GGA-PBE run on Mg2ZnO3 [No. 12] finished: calculated minimum direct energy gap = 3.057 eV
HSE run on ordered As2Se1.5S1.5, atomically thin sheet, +2% uniaxial strain along the shortest lattice vector, other dimensions fixed finished: calculated minimum direct energy gap = 3.122 eV
GW (G₀W₀@PBE) run on zinc-blende aluminium phosphide [No. 216] finished: calculated minimum direct energy gap = 4.213 eV; vs measured: smallest direct gap = 3.6 eV (298 K, at zone centre)
GLLB-SC run on wurtzite tin carbide [No. 186], biaxial ε∥ = +1.5%, (0001) plane finished: calculated minimum direct energy gap = 1.056 eV